Calculated properties

The $\mathrm{O_{N}}$-$\mathrm{P_{Si}}$ complex in β-Si$_3$N$_4$ (charge -1, spin 1/2, on the N site with 3 Si at a mean 1.73 Å, about C1 symmetry, nucleus: P with 2 N at 1.74 to 1.76 Å, part of the defect and with the most spin) was studied in HSE06 hybrid DFT (remark: this charge is never the stable one), where its net spin on the atom (in its Voronoi cell) equals 0.576 electrons, its net s spin on the atom (in its PAW sphere) equals 0.022 electrons, its net p spin on the atom (in its PAW sphere) equals 0.355 electrons and its net d spin on the atom (in its PAW sphere) equals 0.012 electrons. Within LAK + Boltzmann transport with a constant mean free path, In$_2$IrBa [Cmcm] (at the r2SCAN equilibrium geometry, lattice constants ordered a < c < b) (remark: the same calculation in r2SCAN missed its lab check; a component's sign depends on the scattering that is assumed; so anisotropic that a polycrystal's value can lie far from the mean) is found to have an ordinary weak-field Hall coefficient at 295 K (negative if electron-like) (field along a) of 0.847 ×10⁻¹⁰ m³/C, an ordinary weak-field Hall coefficient at 295 K (negative if electron-like) (field along b) of 1.96 ×10⁻¹⁰ m³/C, an ordinary weak-field Hall coefficient at 295 K (negative if electron-like) (field along c) of 4.22 ×10⁻¹⁰ m³/C and an ordinary weak-field Hall coefficient at 295 K (negative if electron-like) (averaged over directions) of 2.34 ×10⁻¹⁰ m³/C.